{"compound": "cubic cadmium zinc selenide (CdZn3Se4)", "space_group": "P-43m", "method": "r2SCAN", "phonon cut-off frequency ν_max [cm-1]": 237, "maximum ωLO(Γ) [cm-1]": 237, "first moment of the normalized phonon density of states [cm-1]": 145, "Debye temperature from the first moment of the phonon density of states [K]": 277, "largest phonon DOS gap [cm-1]": 0, "zero-point energy (ZPE) [meV atom⁻¹]": 26.9}
{"compound": "orthorhombic PbO (lead monoxide)", "space_group": "Pmn21", "method": "r²SCAN and r²SCAN+rVV10", "remark": "signs depend on the cell's orientation", "linear electrooptic coefficient r33 (electronic only) [pm/V]": -1.03, "linear electrooptic coefficient r13 (electronic only) [pm/V]": 0.50, "linear electrooptic coefficient r51 (electronic only) [pm/V]": 0.52, "linear electrooptic coefficient r23 (electronic only) [pm/V]": -0.49, "linear electrooptic coefficient r42 (electronic only) [pm/V]": -0.42}
{"compound": "half-Heusler HoNiSb", "method": "r2SCAN", "remark": "signs depend on the cell's orientation", "Pockels coefficient r41 [pm/V]": 2.18}
{"compound": "monoclinic strontium iron ruthenium oxide (Sr8Fe2Ru2O13)", "space_group": "C2/m", "system": "temperature: 600 K", "method": "r²SCAN+U", "third-order anharmonic force in classically sampled thermal configurations as a percent of the harmonic force": 24, "percentage of the inverse lifetime of heat-carrying phonons due to four-phonon collisions": 10, "percentage contribution of tunneling to thermal conductivity": 29}
{"compound": "AlOCl", "space_group": "Pmmn", "system": "electrons", "method": "r²SCAN+SOC", "thermoelectric power at 900 K and a carrier density of 1e+18 cm⁻³ [μV K⁻¹]": -520, "thermoelectric power at 900 K and a carrier density of 1e+19 cm⁻³ [μV K⁻¹]": -323, "thermoelectric power at 900 K and a carrier density of 1e+20 cm⁻³ [μV K⁻¹]": -144}
{"compound": "orthorhombic barium lanthanum gallium oxide (BaLaGa3O7)", "space_group": "Cmm2", "method": "r2SCAN", "highest LO frequency of the IR-active modes [cm-1]": 824}
{"compound": "layered Li2MnO3", "space_group": "C2/m", "method": "r²SCAN+U", "net magnetization [Bohr magnetons per atom]": 0.00}
{"compound": "hexagonal ThRhGa intermetallic", "space_group": "P-62m", "method": "PBEsol+SOC", "electrical resistivity at 300 K [μΩ-cm]": 45.0}
{"compound": "Cu3V4S8", "space_group": "Cm", "method": "r2SCAN", "K0 [GPa]": 85}
{"compound": "RbSbF6", "space_group": "R-3", "method": "r2SCAN", "root-mean-square displacement of Rb along one axis at 298 K [Å]": 0.160, "root-mean-square displacement of Sb along one axis at 298 K [Å]": 0.132, "root-mean-square displacement of F along one axis at 298 K [Å]": 0.181}
{"compound": "Cd5Te4S", "space_group": "R3m", "method": "HSE06+SOC", "intrinsic σ/τ at 600 K [×10¹⁸ per Ω m s]": 0.00065, "intrinsic σ/τ at 900 K [×10¹⁸ per Ω m s]": 0.017}
{"compound": "monoclinic titanium tantalum carbide (Ti5TaC6)", "space_group": "C2/m", "method": "r2SCAN", "mean Ti on-site force constant [N/m]": 270, "mean Ta on-site force constant [N/m]": 337, "mean C on-site force constant [N/m]": 258}